{"formula": "Mg6Bi2N", "sg": "Fm-3m", "xc": "DFT-r2SCAN", "crystal density [g/cm3]": 5.212, "nearest-neighbor distance averaged over all atoms [Å]": 2.410, "a-axis length [Å]": 9.030, "average distance from the Bi site to its 12 nearest neighbors [Å]": 3.193}
{"formula": "Na2AsInTe4", "sg": "P2/m", "xc": "MACE-MPA-0 (machine-learned potential)", "remark": "without LO-TO splitting", "maximum zone-center phonon frequency (no LO-TO splitting) [1/cm]": 171}
{"formula": "NiS2", "sg": "Pa-3", "case": "on the lattice of AgS2", "xc": "HSEsol", "net magnetization [μ_B/atom]": 0.67}
{"formula": "Pb2MgS3", "sg": "P-3m1", "xc": "DFT-PBEsol", "remark": "doubtful", "average electronic part of the relative permittivity": 11.38, "Tr(κ_L)/3 at 300 K [W/(m·K)]": 1.574, "κ_L (⊥ c, 300 K) [W/(m·K)]": 1.439, "c-axis lattice thermal conductivity at 300 K [W/(m·K)]": 1.844, "average κ_L at 300 K (isotopically pure) [W/(m·K)]": 1.577, "n_∞ (orientational average)": 3.373}
{"formula": "Ba2ZrSnO6", "sg": "R-3", "xc": "rigid-ion Morse (force field)", "mean atomic volume [Å³ per atom]": 14.4}
{"formula": "BeCd2S3", "sg": "I-4m2", "xc": "PET-OMAD-S (machine-learned potential)", "isotropic shear modulus μ (Hill approximation) [GPa]": 24.82, "modulus of elasticity (Hill average) [GPa]": 66.54, "C11 [GPa]": 104.7, "C12 [GPa]": 36.90, "C13 [GPa]": 60.36, "C33 [GPa]": 105.5}
{"formula": "BeZn2CdS4", "sg": "P-42m", "xc": "DFT-HSE06", "remark": "doubtful: it includes the strain energy of another functional's geometry", "enthalpy of mixing ΔH_mix from the P-43m end members BeCd3S4 and BeZn3S4 [meV atom⁻¹]": 16.95}
{"formula": "Cr2CoAl3", "sg": "P4/mmm", "xc": "DFT-PBEsol", "remark": "not the ground state", "incompressibility [GPa]": 139}
{"formula": "Na2BaSrP2", "sg": "P-4m2", "xc": "HISS", "mean atomic volume [Å³ per atom]": 30.7}
{"formula": "FeMn3B2", "sg": "Fmm2", "xc": "PET-OMat-S (machine-learned potential)", "E_form [eV atom⁻¹]": -0.38}
{"formula": "ZrNb3C4", "sg": "Pmmm", "xc": "DFT-PBEsol", "lowest optical phonon frequency at Γ (imaginary shown as negative) [1/cm]": 119.7, "electron-phonon coupling parameter": 0.743, "electronic mean free path ℓ at 300 K [nm]": 4.188}
{"formula": "BaSr2CaSe4", "sg": "Cmmm", "xc": "GW (G0W0@HSE06)", "calculated energy band gap [eV]": 3.52}